Q: What does PBEsol give for NbRuIrCo (Pmmm, orthorhombic)?
A: The lowest zone-centre optic mode frequency (negative when imaginary) is 146.2 1/cm.